crystal & space group & case & method & result \\
\hline
zinc-blende gallium monoarsenide & F-43m & Zn interstitial (Znᵢ) & the study of a defect in DD-RSH-CAM (with r2SCAN's lattice and size correction) & donor level below the CBM (DD-RSH-CAM) 0.12 eV; deepest defect level from the nearest band edge (DD-RSH-CAM) 0.43 eV \\
CaSiSbP & I2₁2₁2₁ & - & DFT-r2SCAN & volume 26.2 Å³/atom \\